cubic intermetallic RuRhZnSn (space group No. 216) / DFT (r2SCAN) / E_form -0.33 eV atom⁻¹
monoclinic SrNb2Se6 (strontium niobium selenide) (space group No. 12) / DFT (r2SCAN) / E_form -1.04 eV atom⁻¹
Li3SbSe4 (space group I-42m) / PET-OMat-S+D3(BJ) (machine-learned potential) / E_form -0.76 eV atom⁻¹
trigonal Ag2LiRhH6 (silver lithium rhodium hydride) (space group No. 164) / PET-OMat-S (machine-learned potential) / E_form -0.09 eV atom⁻¹
Au2RuBr6 (space group R-3) / DFT (PBEsol) (remark: doubtful: it includes the strain energy of another functional's geometry) / E_form -0.23 eV atom⁻¹
tetragonal Zr3Pt4As4 (zirconium platinum arsenide) (space group No. 121) / vdW-DF3-opt1 (remark: doubtful: it includes the strain energy of another functional's geometry) / E_form -0.79 eV atom⁻¹
SnO2 (space group Ibam) / DFT (r2SCAN) / E_form -1.52 eV atom⁻¹ [expt.: SnO2 (tetragonal, P42/mnm): formation enthalpy = -580.7 kJ/mol (298 K)]
hexagonal intermetallic Na2LiBi (space group No. 194) / DFT (PBEsol) / E_form -0.44 eV atom⁻¹
monoclinic Br2ClIPt (space group No. 12) / HSE06+D3(BJ) / E_form -0.52 eV atom⁻¹
hexagonal intermetallic Zr3Ir2AgAl3 (space group No. 189) / DFT-LDA (remark: doubtful: it includes the strain energy of another functional's geometry) / E_form -0.71 eV atom⁻¹
trigonal HfSn2S6 (hafnium tin sulfide) (space group No. 162) / HSE06+D3(BJ) / E_form -0.98 eV atom⁻¹
tetragonal intermetallic PtCu4 (space group No. 87) / hybrid DFT (HSE06) / E_form -0.13 eV atom⁻¹
orthorhombic Cu4S2Te2Ti (space group No. 42) / DFT (PBEsol) / E_form -0.42 eV atom⁻¹
hexagonal HfTi2B6 (hafnium titanium boride) (space group No. 191) / DFT (r2SCAN) / E_form -1.08 eV atom⁻¹
BaLaIr2Ge2 (space group P4mm) / vdW-DF-C09 / E_form -0.66 eV atom⁻¹
Cd5S3SeTe (space group Imm2) / r2SCAN+D3(BJ) (remark: doubtful: it includes the strain energy of another functional's geometry) / E_form -0.74 eV atom⁻¹